Computed values

| compound | case | functional | remark | NQCC C_Q for ¹⁷O [MHz] |
|---|---|---|---|---|
| a-InGaZnO4 (low density, 5.24 g/cc) | O atom (bonded to 1 In, 1 Ga and 1 Zn; 2.52 Å from the defect) at interstitial H (charge -1; as H on metal; nearest metals Ga at 1.6 Å, Ga at 1.8 Å, Ga at 2.6 Å, Zn at 2.7 Å and Zn at 3.4 Å) | HSE06 on r2SCAN geometries | such values missed their lab check; a learned potential made the glass; usually not the lowest form at this charge | 4.60 |